Computed values

1. O vacancy holding one H in amorphous Ga-Zn oxide (Ga:Zn = 5:1), Ga–H configuration (1.60 Å), 2.41 Å between H and the closest O, charge state q = -1: r²SCAN (remark: a learned potential made the glass; this method's wavenumbers just missed their lab check) highest harmonic vibrational frequency of H 1738 1/cm, H Bader charge -0.45 e
2. substitutional hydrogen on an oxygen site, H_O, in amorphous indium gallium zinc oxide (In:Ga:Zn = 10:1:1), q = -1, d(H–In) = 1.81, 2.14, 2.38 Å, shortest d(H–O) = 2.43 Å: r²SCAN (remark: a learned potential made the glass; this method's wavenumbers just missed their lab check) highest harmonic vibrational frequency of H 1577 1/cm, H Bader charge -0.48 e
3. interstitial H in amorphous In-Ga oxide (In:Ga = 3:1), charge -1, with H bonded to In at 1.82 Å, In at 2.21 Å, and 2.52 Å from the nearest O: r²SCAN (remark: a learned potential made the glass; this method's wavenumbers just missed their lab check) highest harmonic vibrational frequency of H 1468 1/cm, H Bader charge -0.45 e
4. an O vacancy holding one H in amorphous In-Zn oxide (In:Zn = 1:5), charge +1, with H bonded to Zn at 1.71 Å, Zn at 1.73 Å, Zn at 2.23 Å, and 2.60 Å from the nearest O: r²SCAN (remark: a learned potential made the glass; this method's wavenumbers just missed their lab check) highest harmonic vibrational frequency of H 1383 1/cm, H Bader charge -0.46 e
5. O vacancy holding one H in amorphous Ga-Zn oxide (Ga:Zn = 2:1), H bound to Ga/Zn at 1.58/1.90 Å, q = -1, no O closer to H than the one at 2.49 Å: r²SCAN (remark: a learned potential made the glass; this method's wavenumbers just missed their lab check) highest harmonic vibrational frequency of H 1827 1/cm, H Bader charge -0.45 e
6. H_i in a-In-Ga-O (In:Ga = 1:1), Ga–H configuration (1.54 Å), 2.45 Å between H and the closest O, charge state q = -1: r²SCAN (remark: a learned potential made the glass; this method's wavenumbers just missed their lab check) highest harmonic vibrational frequency of H 1998 1/cm, H Bader charge -0.39 e
7. O vacancy holding one H in amorphous In-Ga oxide (In:Ga = 1:5), H bound to Ga/In at 1.72/1.96 Å, q = -1, no O closer to H than the one at 2.59 Å: r²SCAN (remark: a learned potential made the glass; this method's wavenumbers just missed their lab check) highest harmonic vibrational frequency of H 1446 1/cm, H Bader charge -0.46 e
8. one H atom captured by and sitting in an O vacancy of amorphous Ga2O3, Ga–H configuration (1.54 Å), 2.34 Å between H and the closest O, charge state q = -1: r²SCAN (remark: a learned potential made the glass; this method's wavenumbers just missed their lab check) highest harmonic vibrational frequency of H 2031 1/cm, H Bader charge -0.38 e